First-principles data

Hf (P63/mmc), Pt on Hf's site by PBEsol on r2SCAN geometries (remark: not checked against measurements) -> dissolution energy of Pt, referenced to bulk Pt -1.18 eV
ZrB2 (zirconium boride) (P6/mmm), B-site Zn by RPBE on r2SCAN geometries (remark: not checked against measurements; may not be converged with the cell's size) -> solution energy of Zn relative to bulk Zn and bulk B 2.97 eV
an extra Rh atom in amorphous Ga2O3, charge +1, Fermi level at mid-gap, mean over cells' lowest sites by r2SCAN (remark: not checked against measurements; a learned potential made the glass) -> dissolution energy relative to bulk Rh 0.73 eV, solution energy with a gas-phase Rh atom as reference -4.67 eV
an extra Ti atom in amorphous Hf41Si11N48, relaxed from the largest voids, mean over sites by PBEsol on r2SCAN geometries (remark: not checked against measurements; a learned potential made the glass) -> dissolution energy relative to bulk Ti -0.62 eV